{"compound": "Sn5Ge3P8", "space_group": "Cm", "method": "rev-vdW-DF2", "energy of mixing from GeP and SnP in the R-3m structure [meV/atom]": 21.38}
{"compound": "Sb2Te3", "space_group": "P-3m1", "system": "sheet, 1 layer", "method": "LDA", "electron affinity [eV]": 4.57}
{"compound": "Hf2RuRh", "space_group": "P4/mmm", "method": "PBEsol", "elastic Debye temperature [K]": 279.3}
{"compound": "ZrTiN2", "space_group": "P4mm", "system": "neutral nitrogen vacancy defect (site 4 of 6), 48 atoms per supercell", "method": "PBEsol", "density of states within about 0.4 eV of the Fermi level [states/eV per atom]": 0.410}
{"compound": "Al2PAs", "space_group": "P-6m2", "system": "(11-20) surface, 5.5 Å film", "method": "LDA", "remark": "doubtful", "density of states within about 0.2 eV of the Fermi level [states/eV per atom]": 0.201}
{"compound": "Ti2Ir2In", "space_group": "P4/mbm", "system": "neutral indium-on-iridium antisite defect, 40 atoms per supercell", "method": "HSE06", "density of states within about 0.4 eV of the Fermi level [states/eV per atom]": 0.398}
{"compound": "Zr4FeCo", "space_group": "I422", "system": "neutral iron vacancy defect, 24-atom cell, μ_i = μ_i(pure element)", "method": "PET-OMat-S (machine-learned potential)", "defect formation energy [eV]": 1.53}
{"compound": "TaNb7AsP7", "space_group": "P2", "system": "neutral Nb vacancy (site 5 of 5), 32-atom cell, from the pure elements", "method": "r2SCAN", "defect formation energy [eV]": 4.76}
{"compound": "HgGaTeI", "space_group": "P3m1", "system": "two-dimensional structure, 2 ML", "method": "HSE06+D3", "cleavage energy [J/m2]": 0.18}
{"compound": "La2Ag2SiSn", "space_group": "P3m1", "system": "neutral Ag-on-Si antisite, 24-atom cell", "method": "r2SCAN", "remark": "doubtful: the cells may differ in a second way, such as a distortion that only some of them made, so their differences needn't come from the stated change", "density of states within about 0.4 eV of the Fermi level [states/eV per atom]": 0.422}
{"compound": "YP5 (yttrium pentaphosphide)", "space_group": "P2_1/m", "system": "hafnium-on-yttrium substitution, 1-in-6 replacement", "method": "HSE06", "substitution energy [eV]": 1.62}
{"compound": "Fe2AlGe", "space_group": "Fm-3m", "system": "antimony-on-germanium substitution, 1-in-8 replacement", "method": "PBEsol", "density of states within about 0.4 eV of the Fermi level [states/eV per atom]": 0.838, "largest spin moment on one atom [μB]": 0.000}
{"compound": "Sr5RhAg2", "space_group": "P-1", "method": "LDA", "density of states within about 0.4 eV of the Fermi level [states/eV per atom]": 0.624}
{"compound": "Ru5Co3Ge2Si6", "space_group": "P4mm", "method": "r2SCAN", "remark": "doubtful", "shear modulus (Hill average) [GPa]": 88.92, "Young's modulus (Hill average) [GPa]": 237.7, "elastic constant C11 [GPa]": 436.7, "elastic constant C12 [GPa]": 131.2, "elastic constant C13 [GPa]": 167.6, "elastic constant C33 [GPa]": 373.6}
{"compound": "Ta2CSeTe", "space_group": "P3m1", "system": "phosphorus-on-carbon substitution, 1-in-7 replacement", "method": "rev-vdW-DF2", "substitution energy [eV]": 0.45}
{"compound": "Pt3Ni", "space_group": "R-3m", "system": "(11-20) surface, 4.1 Å film", "method": "r2SCAN", "density of states within about 0.2 eV of the Fermi level [states/eV per atom]": 0.863, "spin polarisation near the Fermi level [%]": -61.36, "largest spin moment on one atom [μB]": 1.113}